Simulation summary

| formula | space group | system | functional | result |
|---|---|---|---|---|
| N1 O1 Y8 | C2, no. 5 | +1.5% (010) biaxial strain | DFT (PBEsol) | average DOS within approximately ±0.2 eV of the Fermi level 1.255 states/eV per atom; energy relative to the unstrained structure 2.286 meV atom⁻¹; mean in-plane stress (negative in compression) 0.839 GPa |
| Po1 Y1 | Fm-3m, no. 225 | - | DFT (r2SCAN) | average DOS within approximately ±0.2 eV of the Fermi level 0.648 states/eV per atom; Fermi velocity averaged over the Fermi surface 7.215 10⁵ m/s |